DFT results

- initially bare Al(111), then modified (added O: 21.8 per nm²), recoil ejection of O from the surface, kick along the outward normal to the O atom, which has 3 O-Al bonds to the surface and is outermost, 0.83 nm² cell at 0 K: r²SCAN molecular dynamics (remark: this method missed its lab check on differences between elements' cohesive energies; from the kinematics of one elastic head-on hit from behind, so not a sputtering threshold) lowest helium ion kinetic energy that can impart the threshold recoil 18.4 eV, lowest neon ion kinetic energy that can impart the threshold recoil 11.9 eV, lowest argon ion kinetic energy that can impart the threshold recoil 14.4 eV, lowest krypton ion kinetic energy that can impart the threshold recoil 21.9 eV, lowest xenon ion kinetic energy that can impart the threshold recoil 30.4 eV, minimum incident electron energy to transfer the threshold recoil energy 79.7 keV
- p(2×2) buckled-dimer model of the bare Si₀.₅Ge₀.₅(100) surface, recoil ejection of Si from the surface, outward normal recoil of Si (2 Si-Si, 1 Si-Ge surface bonds, depth 0.94 Å below the top atom), cell area 1.22 nm², 0 K: r²SCAN molecular dynamics (remark: not checked against measurements; from the kinematics of one elastic head-on hit from behind, so not a sputtering threshold) lowest helium ion kinetic energy that can impart the threshold recoil 15.6 eV, lowest neon ion kinetic energy that can impart the threshold recoil 7.02 eV, lowest argon ion kinetic energy that can impart the threshold recoil 7.04 eV, lowest krypton ion kinetic energy that can impart the threshold recoil 9.08 eV, lowest xenon ion kinetic energy that can impart the threshold recoil 11.8 eV, minimum incident electron energy to transfer the threshold recoil energy 81.0 keV
- a-SiO₂ surface model carrying 1.4 free OH per square nanometre, recoil ejection of Si from the surface, Si bonded to 4 O atoms of the slab and 1.27 Å lower than the highest atom, initial velocity along the outward normal, 1.45 nm² supercell, T = 0 K: r²SCAN molecular dynamics (remark: not checked against measurements; a learned potential made the glass; from the kinematics of one elastic head-on hit from behind, so not a sputtering threshold) lowest helium ion kinetic energy that can impart the threshold recoil 52.3 eV, lowest neon ion kinetic energy that can impart the threshold recoil 23.4 eV, lowest argon ion kinetic energy that can impart the threshold recoil 23.5 eV, lowest krypton ion kinetic energy that can impart the threshold recoil 30.3 eV, lowest xenon ion kinetic energy that can impart the threshold recoil 39.3 eV, minimum incident electron energy to transfer the threshold recoil energy 237 keV
- (110) surface of molybdenum, initially bare, with 4.8 fluorine atoms added per square nanometer, recoil ejection of F from the surface, PKA: outermost F with 3 F–Mo bonds to the surface, direction: outward normal, cell: 0.84 nm², temperature: 0 K: r²SCAN molecular dynamics (remark: this method missed its lab check on differences between elements' cohesive energies; the fragment may still share charge with the slab where its flight was stopped; from the kinematics of one elastic head-on hit from behind, so not a sputtering threshold) lowest helium ion kinetic energy that can impart the threshold recoil 9.47 eV, lowest neon ion kinetic energy that can impart the threshold recoil 5.45 eV, lowest argon ion kinetic energy that can impart the threshold recoil 6.23 eV, lowest krypton ion kinetic energy that can impart the threshold recoil 9.04 eV, lowest xenon ion kinetic energy that can impart the threshold recoil 12.3 eV, minimum incident electron energy to transfer the threshold recoil energy 45.2 keV